First-principles data

Crystal & Theory & Remark & Bond dissociation enthalpy at 298 K [kJ/mol] \\
\hline
gas-phase reaction AlF3(NH2Me) → AlF3 + MeNH2 & r2SCAN-D4//PBE0-D3(BJ) & this method missed its lab check & 183.8 \\